[RPBE//r2SCAN+rVV10] Ge(111), with one H on each top Ge atom, after replacing 4.8 H per nm² by Br, 1.25 nm² cell (remark: r2SCAN+rVV10 missed its lab check on level shifts): shift of the vacuum level from the unmodified surface (against the potential deep in the slab) = 1.03 eV
[r2SCAN on r2SCAN+rVV10 geometries] SiO2(101) (α-cristobalite, OSiMe3: 2.4 nm⁻², OH: 2.4 nm⁻²), C atom (in a molecule with no bond to the surface; bonded to 3 H and N; one of 4 alike) of intact adsorbed Hf(NEtMe)4, surface coverage 0.61 nm⁻² (remark: one of several forms of this termination): Bader charge of C (ground state) = 0.43 e, Bader charge of C (with the core hole, counting its charge) = -0.74 e, adsorbate's gain of Bader electrons with the core hole (which overstates the charge transfer) = 0.05, range of the initial-state C 1s shifts over the like atoms (highest less lowest) = 0.54 eV
[DD-PBE0 on HSE06 geometries] wurtzite zinc oxide, N substitutional on O neighboring an In substitutional on Zn, charge +1, spin 1/2, about C1 symmetry, nucleus: Zn with 3 O at 1.95 to 1.99 Å and 1 N at 1.99 Å, 1.99 Å from the atom with the most spin (remark: the isotropic part lacks core polarization): isotropic ⁶⁷Zn hyperfine coupling a = -14.1 MHz, axial ⁶⁷Zn hyperfine coupling b (A∥ = a + 2b) = 3.77 MHz
[ωB97M-V//ωB97X-D3(BJ)] gaseous Nb(O)Et3, name: triethyloxoniobium (remark: not checked against measurements): vertical ionization energy = 9.32 eV, adiabatic ionization energy (the cation is rearranged) = 7.89 eV, vertical electron affinity = 0.10 eV, adiabatic electron affinity = 0.74 eV, anion vertical detachment energy = 1.19 eV
[RPBE//r2SCAN+rVV10] initially clean GaN(10-10) after adsorption of 8.1 Cl atoms per nm², in-plane supercell area: 0.99 nm2 (remark: a rebuilt layer, which a real surface needn't reach): shift of the vacuum level from the unmodified surface (against the potential deep in the slab) = 2.07 eV
[ωB97M-V//r2SCAN+rVV10] Y2O3 (bixbyite), (111) surface, no adsorbates, reaction Y* + 2 Zn(CH3)2(g) → [2 Zn in Y's place, with 1 CH3 adsorbed]* + Y(CH3)3(g) at a top Y atom (originally bonded to 5 O), in-plane supercell area: 1.94 nm2 (remark: not checked against measurements): reaction energy of the conversion = 4.89 eV
[HSE06 on r2SCAN geometries] indium zinc oxide (amorphous, 1 In per 5 Zn), In atom (bonded to 5 O; 2.98 Å from the defect) at an O vacancy holding two H (charge +2; as one H on metal and a hydroxyl; the missing O was bonded to 4 Zn; nearest metals Zn at 1.7 Å, Zn at 2.0 Å, Zn at 2.2 Å, Zn at 2.6 Å and In at 3.1 Å) (remark: such values missed their lab check, which had only other elements; a learned potential made the glass; includes a lasting rearrangement of the glass): quadrupole coupling C_Q of ¹¹⁵In = 179 MHz
[LDA on PBEsol geometries] Al3Sc (Pm-3m), randomly placed Ti atoms on Sc sites, 12.0 per 100 lattice sites, or 48% of the Sc sites: density of states at the Fermi level = 0.37 states/(eV atom)
[LAK on r2SCAN geometries] amorphous mixed oxide of indium, gallium and zinc in the atomic proportions 1:1:2, O atom (bonded to 2 Ga and 1 Zn; 2.80 Å from the defect) at an O vacancy holding two H (charge 0; as two H on metals; the missing O was bonded to 1 Ga and 2 Zn; nearest metals Ga at 1.9 Å, Zn at 1.9 Å, Zn at 2.1 Å, Zn at 3.1 Å and Ga at 3.3 Å) (remark: such values missed their lab check; a learned potential made the glass): quadrupole coupling C_Q of ¹⁷O = 3.95 MHz
[RPBE] rhenium (P6_3/mmc), tensile loading in the [0001] direction, uniaxial stress state (remark: in r2SCAN the structure is unstable, or nearly so, even before it's strained): true tensile stress (at 15% tensile strain) = 49.2 GPa, true tensile stress (at 17.5% tensile strain) = 51.7 GPa, true tensile stress (at 20% tensile strain) = 52.8 GPa, true tensile stress (at 22.5% tensile strain) = 52.3 GPa, true tensile stress (at 25% tensile strain) = 50.4 GPa
[rev-vdW-DF2 on r2SCAN+rVV10 geometries] one Sc atom on a free-standing 1H-WS2 sheet with an O impurity on one S site of the upper surface (remark: not checked against measurements): barrier to pass through the sheet from where it lands (from above) = 4.47 eV, barrier to pass through the sheet from where it lands (from below) = 3.22 eV
[r2SCAN + T-matrix and Boltzmann transport] ZnTe (F-43m), Sn on Zn's site, neutral, Sn relaxed off the site, like an interstitial beside a vacancy, 1e20 defects/cm³ (remark: this method missed its lab check): lattice thermal conductivity at 300 K (with only the defect's mass change) = 16.4 W/(m K), lattice thermal conductivity at 300 K (with only the defect's force-constant change) = 8.62 W/(m K)
[RPBE on rescaled r2SCAN geometries] WSi2 (I4/mmm), free-standing 4.09 nm thick (110) film, 18 atomic layers, 300 K, current along [1-10] (remark: not checked against measurements): ballistic conductance per width = 12.4 G₀/nm, ballistic conductance per cross-sectional area = 0.232 ×10¹⁵ S/m², ratio to the bulk's ballistic conductance per area = 1.75, ratio to the bulk's conductivity (at the same constant relaxation time) = 0.959
[HISS] monoclinic hafnium oxide (P2_1/c), F substitutional on O neighboring a Ba substitutional on Hf, at the O site with 3 Hf neighbors (average distance 2.08 Å), spin moment 0 μB in the +1 charge state and 1 μB in the 0 charge state (remark: one charge is never the lowest (negative U); this method missed its lab check): transition level above valence band (+1/0) = 2.04 eV, transition level below conduction band (+1/0) = 4.53 eV
[r2SCAN ΔSCF on r2SCAN+rVV10 geometries] clean (110) surface of GaAs, Si atom (in Cl2HSi; bonded to H and 2 Cl, and to As of the surface) of reacted SiHCl3 (split into Cl2HSi (on As) and Cl (on Ga)), surface coverage 0.74 nm⁻² (remark: its lab check passed, but had no case like this; other products may be lower): core-level Si 2p3/2 binding energy (from the vacuum level of the adsorbate-free surface, calibrated to one measured line) = 107.05 eV
[HSE06] sapphire (alumina), F substitutional on O neighboring a F substitutional on O, charge +1, spin 1/2, about C2 symmetry, nucleus: O with 4 Al at 1.86 to 1.99 Å, 1.99 Å from the atom with the most spin (remark: this charge is never the stable one): isotropic ¹⁷O hyperfine coupling a = -168 MHz, axial ¹⁷O hyperfine coupling b (A∥ = a + 2b) = -13.1 MHz, quadrupole coupling eQVzz/h of ¹⁷O = 2.11 MHz, field-gradient asymmetry η = 0.60, net spin on the atom (in its Voronoi cell) = 0.100 electrons, net s spin on the atom (in its PAW sphere) = 0.018 electrons
[a mean-field microkinetic model on rev-vdW-DF2 (worse than guessing on published processes)] thermal ALD of molybdenum films on Mo(110) from Mo(CH2CHCHCH2)3, with HCOOH as the second reactant, doses: 10 Pa for 2 s then 100 Pa for 10 s, with 5 s purges (remark: this model missed its lab check; the precursor already loosens a ligand as it lands; the model has no sink for the precursor's carbon, so any that stays limits growth; saturation is unsure, as dense layers rebuild the surface; self-limited growth): net Mo growth per cycle (400 °C) = 1.2 atoms/nm²
[r2SCAN on r2SCAN+rVV10 geometries] bare AlN(10-10), surface Al atom (bonded to 3 N, and to N of the adsorbate; 0.1 Å above the adsorbate-free surface's top heavy atom; one of 3 alike) beside reacted Hf(NEtMe)4 (split into C9H24HfN3 (on Al and N) and C3H8N (on Al)), coverage 0.59 per nm² (remark: other products may be lower): Bader charge of Al (ground state) = 2.40 e, Bader charge of Al (with the core hole, counting its charge) = 2.65 e, range of the initial-state Al 2p3/2 shifts over the like atoms (highest less lowest) = 0.34 eV
[DD-r2SCAN] monoclinic gallium oxide, Ga vacancy neighboring a Zr substitutional on Ga, first Ga site 4-coordinate by O, mean 1.84 Å, second Ga site 4-coordinate by O, mean 1.84 Å, spin-only moments 2 μB (charge 0) and 1 μB (charge -1) (remark: it has rearranged away from the named sites; one charge is never the lowest (negative U); such values missed their lab check): vertical emission energy if radiative (electron capture at charge 0) = 1.40 eV, vertical photoionization energy (electron release from charge -1) = 4.18 eV
[transition-state theory on r2SCAN+rVV10] amorphous phase of LaAlO3, reaction Al-O + H2 → Al-H + H-O of one molecule with one Al-O bond, for cleavage of one typical Al–O bond of length 1.78 Å, Al center bound to 4 O, departing O bound to 2 Al and 1 La, angles at O of 114° and 122° to the bond (remark: not checked against measurements; a learned potential made the glass; other bonds change too; the search is unsure in glasses with a metal; includes the molecule's move from another atom, where it may react more easily; no tunnelling or back reaction): log10 of the rate constant in s⁻¹ (once the molecule is beside the bond, 400 °C) = -2.7, log10 of the rate constant in s⁻¹ (once the molecule is beside the bond, 900 °C) = 3.6
[HISS + transition-state theory with r2SCAN prefactors] amorphous indium germanium oxide (In:Ge = 5:1 in atomic ratio) with interstitial hydrogen, averaged over sites (remark: a learned potential made the glass; not checked against measurements; leaves out hops that are too fast for the theory, which lowers the mean): log10 of the lowest-barrier hop's rate per second (charge +1, the proton moves to another O, at 400 °C) = 7.9
[HSE06 on r2SCAN geometries] gallium zinc oxide (amorphous, 2 Ga per 1 Zn), O atom (bonded to 1 Ga and 2 Zn at 1.80 to 1.93 Å), non-defective cell, melt-quench realization 3 (remark: such values missed their lab check; a learned potential made the glass): quadrupole coupling C_Q of ¹⁷O = 5.71 MHz
[r2SCAN-D4/SMD//B3LYP-D4] Ga–Sb bond cleavage in GaCl2(H2O)-SbH2 (a cluster model of GaSb) by H3PO4 in aqueous solution, explicit solvation by 3 further H2O, 1 mol dm⁻³ etchant, mechanism in which the metal first coordinates the new ligand (remark: this method missed its lab check; includes the metal's uptake of water; the metal may hold too few waters): Gibbs energy of the product complex relative to the separated reactants (25 °C) = 0.4 kJ/mol
[r²SCAN] amorphous mixed oxide of indium, gallium and zinc in the atomic proportions 1:2:1, Ga atom (bonded to 4 O; 3.29 Å from the defect) at interstitial H (charge +1; as a hydroxyl; nearest metals Ga at 2.4 Å, Ga at 2.4 Å, Zn at 2.6 Å, Zn at 2.7 Å and In at 2.8 Å) (remark: not checked against measurements; a learned potential made the glass; without the cell's charged background, about 0.2 eV higher per unit of positive charge; with the core hole its sign may differ): initial-state Ga 1s binding-energy shift (relative to its element's mean in the defect-free film) = 0.33 eV, initial-state Ga 1s binding-energy shift (relative to the same atom without the defect) = 0.02 eV
[r²SCAN] 4H-SiC (P63mc), O on C's site next to Si on C's site, 4H polytype, charge 0, on the C site with 4 Si at 1.89 Å (remark: such values missed their lab check; the frozen core may make Si's shifts 10 to 20% too large): initial-state Si 2p binding-energy shift from the perfect crystal (one atom 3.2 Å from the defect's centre) = 0.09 eV, initial-state Si 2p binding-energy shift from the perfect crystal (one atom 3.7 Å from the defect's centre) = -0.53 eV, initial-state Si 2p binding-energy shift from the perfect crystal (one atom 4.2 Å from the defect's centre) = 0.04 eV
[PBEsol on HSE06 geometries] HfO2/SiO2 on Si0.5Ge0.5(001) pseudomorphically strained to Si, Si dangling bond (backed by one Ge, one O and one Si) (charge 0; spin moment 1 μB; 0.4 Å into the Si0.5Ge0.5 from the Si0.5Ge0.5/SiO2 interface at the channel's lower face; nearest its centre are Si at 0.0 Å, O at 1.6 Å and Si at 2.3 Å) in a stack (remark: atoms' shifts narrowly missed their lab check; one small model of the interface; the alloy is an ordered stand-in): initial-state Si 2p binding-energy shift caused by the defect (one atom 0.0 Å from the defect's centre) = 0.04 eV, initial-state O 1s binding-energy shift caused by the defect (one atom 1.6 Å from the defect's centre) = 0.07 eV, initial-state Si 2p binding-energy shift caused by the defect (one atom 2.3 Å from the defect's centre) = 0.05 eV, initial-state Ge 2p binding-energy shift caused by the defect (one atom 2.4 Å from the defect's centre) = 0.01 eV, initial-state Si 2p binding-energy shift caused by the defect (one atom 3.2 Å from the defect's centre) = 0.01 eV, initial-state Ge 2p binding-energy shift caused by the defect (one atom 3.7 Å from the defect's centre) = 0.01 eV
[HSE06] regular Si-Si bond with added NH near the interface of SiO2 on Si(001), d_int = 0.2 Å (in a-SiO2, from interface #2) (remark: one site in one model): net spin moment (charge state 0) = 0.00 μB
[r²SCAN] Ge_In-H complex near the a-HfO2/a-In2O3 interface, d_int = 3.1 Å (in a-In2O3, from interface #1) (remark: one site in one model; includes a wider rearrangement of the stack; its depth differs with its charge; not checked against measurements): binding energy (positive if bound) relative to interstitial H 4.9 Å into the amorphous In2O3 (Fermi level at the VBM of amorphous In2O3) = -0.29 eV, binding energy (positive if bound) relative to interstitial H 4.9 Å into the amorphous In2O3 (Fermi level at mid-gap of amorphous In2O3) = -0.29 eV
[HSE06 on r2SCAN geometries] amorphous In-Ga oxide (In:Ga = 1:5), Ga atom (bonded to 4 O at 1.82 to 1.84 Å), defect-free, quenched sample 6 (remark: such values missed their lab check; a learned potential made the glass): quadrupole coupling C_Q of ⁷¹Ga = -10.9 MHz
[ωB97X-D3(BJ)] gas-phase abstraction Al(CH3CH(CH3)O)(CH3)2 + O → Al(CH3CH(CH3)O)(CH2)(CH3) + OH: reaction entropy at 298 K and 1 bar = 19.5 J/(mol K), zero-point contribution to the reaction enthalpy = -11.0 kJ/mol
[LAK on r2SCAN geometries] amorphous mixed oxide of indium, gallium and zinc in the atomic proportions 2:1:3, Zn atom (neighbours O at 1.88, 2.00 and 2.08 Å; H at 1.62 Å; nearest metal In at 2.82 Å; 1.62 Å from the defect) at interstitial H (charge -1; as H on metal; nearest metals Zn at 1.6 Å, In at 1.9 Å, Zn at 2.4 Å, Zn at 2.5 Å and Ga at 2.9 Å) (remark: such values missed their lab check; a learned potential made the glass; usually not the lowest form at this charge): quadrupole coupling C_Q of ⁶⁷Zn = -28.1 MHz, field-gradient asymmetry η = 0.22
[a mean-field microkinetic model on rev-vdW-DF2 (worse than guessing on published processes)] thermal HfSi ALD on Si-terminated HfSi(210) (b < c < a) using a HfCl4/SiH2I2 pulse sequence, doses: 10 Pa for 2 s then 100 Pa for 10 s, with 5 s purges (remark: this model missed its lab check; no growth of HfSi; that may be false, as this functional puts deposition too far uphill): net Hf growth per cycle (100 °C) = 0.00 atoms/nm², net Si growth per cycle (100 °C) = 0.00 atoms/nm², net Hf growth per cycle (200 °C) = 0.00 atoms/nm², net Si growth per cycle (200 °C) = 0.00 atoms/nm², net Hf growth per cycle (300 °C) = 0.00 atoms/nm², net Si growth per cycle (300 °C) = 0.00 atoms/nm²